Simulation summary

We ran MACE-MPA-0+D3(BJ) (machine-learned potential) on MoH3F3 (R3m, rhombohedral) (external pressure of 12 GPa) and found that its cell volume per atom is 7.6 Å^3/atom.

We ran r²SCAN+D3(BJ) on PSeF3 (Pmn21) (at 8 GPa) and found that its electron effective mass is 0.66 mₑ.

When VFeCoNi (Pmmm, orthorhombic) is calculated with DFT (LDA), the electronic density of states near the Fermi level (within about 0.2 eV) is 0.822 states/eV per atom, the average Fermi velocity is 2.513 10⁵ m/s, the spin polarization near EF is -19.28 %, the Hill-averaged shear modulus GH is 140.2 GPa, the Hill Young's modulus EH is 354.6 GPa and the largest on-site spin moment is 1.347 μB.

We ran DFT-r2SCAN on CdFeC2O6 (R-3, rhombohedral) and found that its cell volume per atom is 10.5 Å^3/atom.

We ran BEEF-vdW on Sr3Y4O9 (R3, rhombohedral) and found that its computed direct band gap is 3.895 eV.

When CdMnSe2 (R3m) is calculated with DFT (LDA) (remark: not the ground state), the lowest optical-branch frequency at the BZ center (negative for an imaginary mode) is 37.05 cm^-1.

When C20H12F2N4O4 (C2/c) (+1.5% biaxial strain in the (100) plane, other dimensions held) is calculated with HSE06+D3(BJ), the computed direct band gap is 2.537 eV.

We ran DFT-r2SCAN on TiAgGe2 (P4/nmm, tetragonal) and found that its computed energy band gap is 0.00 eV.